DFT results

r2SCAN run on cubic Co₂₁Ge₂B₆ [Fm-3m, cubic] finished: bulk modulus B = 232 GPa